- RhO₂ (space group P4₂/mnm, No. 136): r²SCAN vibrational Helmholtz free energy at 50 K 81 meV/atom, vibrational Helmholtz free energy at 100 K 80 meV/atom, vibrational Helmholtz free energy at 200 K 74 meV/atom, vibrational Helmholtz free energy at 298 K 63 meV/atom, vibrational Helmholtz free energy at 600 K -7 meV/atom, vibrational Helmholtz free energy at 1000 K -152 meV/atom
- LiLa₄AuO₈ (space group Cmmm, No. 65): r²SCAN vibrational Helmholtz free energy at 50 K 52 meV/atom, vibrational Helmholtz free energy at 100 K 50 meV/atom, vibrational Helmholtz free energy at 200 K 38 meV/atom, vibrational Helmholtz free energy at 298 K 18 meV/atom, vibrational Helmholtz free energy at 600 K -84 meV/atom, vibrational Helmholtz free energy at 1000 K -277 meV/atom
- ZnInAlO₄ (space group Cmcm, No. 63), Al 2p3/2 level: HSE binding energy with respect to the top of the valence band 70.94 eV
- CsBe₂(BO₃)F₂ (space group R32, No. 155): r²SCAN ωLO,max 1380 cm^-1